Simulation summary

| formula | space group | functional | result |
|---|---|---|---|
| CaLa₂B₁₀O₁₉ | C2 | DFT-r2SCAN | stiffness matrix element C11 217 GPa; stiffness matrix element C12 66.8 GPa; stiffness matrix element C13 70.4 GPa; stiffness matrix element C22 253 GPa; stiffness matrix element C23 53.2 GPa; stiffness matrix element C33 229 GPa |
| Ca2CuO2Br2 | I4/mmm | r2SCAN+rVV10 | stiffness matrix element C11 169 GPa; stiffness matrix element C12 60.8 GPa; stiffness matrix element C13 19.1 GPa; stiffness matrix element C33 29.1 GPa; stiffness matrix element C44 20.5 GPa; stiffness matrix element C66 61.2 GPa |
| titanium nickel nitride Ti₆Ni₂N | C2/m | DFT-r2SCAN | stiffness matrix element C11 242 GPa; stiffness matrix element C12 103 GPa; stiffness matrix element C13 123 GPa; stiffness matrix element C22 269 GPa; stiffness matrix element C23 112 GPa; stiffness matrix element C33 228 GPa |
| CsMoP2O7 | P21/c | r2SCAN+U | stiffness matrix element C46 -0.9 GPa |
| CsBeH3 | C2/m | DFT-r2SCAN | stiffness matrix element C46 -2.1 GPa |
| In2Ti6Si2O(PO4)12 | R-3 | DFT-r2SCAN | stiffness matrix element C11 152 GPa; stiffness matrix element C12 33.2 GPa; stiffness matrix element C13 57.5 GPa; stiffness matrix element C33 112 GPa; stiffness matrix element C44 53.5 GPa; stiffness matrix element C14 -1.9 GPa |
| Bi₄Si₃O₁₂ | I4̄3d | DFT-r2SCAN | stiffness matrix element C11 144 GPa; stiffness matrix element C12 26.0 GPa; stiffness matrix element C44 53.5 GPa |
| PtSiSb | P2₁/c | DFT-r2SCAN | stiffness matrix element C46 -25.6 GPa |